Simulation summary

Compound	Space group	System	Method	Result	measured
AlAg<sub>3</sub>	Cmmm	-	PBEsol	electron-phonon resistivity at 300 K 6 μΩ cm	AlAg3 (P4332): resistivity = 36.4 μΩ cm (298 K, printed as conductivity)
Ag<sub>3</sub>PS<sub>4</sub> (silver thiophosphate)	Pmn2<sub>1</sub>	ε<sub>biax</sub> = +1% in the (001) plane	LDA	E(ε) − E(0) 1.416 meV atom⁻¹; average in-plane normal stress (+ tensile, − compressive) 1.118 GPa	-
Bi<sub>2</sub>Ca<sub>4</sub>O	I4/mmm	applied [100]–[001] shear of +1.5%	PBEsol	frequency of the lowest Γ-point optical mode (negative values denote imaginary frequencies) 59.64 cm^-1	-
BeO (beryllium oxide)	P4<sub>2</sub>/mnm	ε<sub>biax</sub> = +1.5% in the (110) plane	r²SCAN	lattice strain perpendicular to the (110) planes -0.761 %	-
Ag<sub>4</sub>CaP<sub>2</sub>	Cmmm	ε<sub>biax</sub> = +1.6% in the (001) plane	PBEsol	frequency of the lowest Γ-point optical mode (negative values denote imaginary frequencies) 68.21 cm^-1	-
In4AlP4Sb	Imm2	+1.5% uniaxial strain along [010]	PBEsol	frequency of the lowest Γ-point optical mode (negative values denote imaginary frequencies) 35.13 cm^-1	-
B<sub>5</sub>N<sub>3</sub>As<sub>2</sub>	Amm2	-	PET-OMAD-S (machine-learned potential)	volume per atom 11 A^3/atom	-
In7As4Sb3	R3m	-	PET-OMat-S+D3(BJ) (machine-learned potential)	ΔH<sub>f</sub> -0.1 eV atom⁻¹	-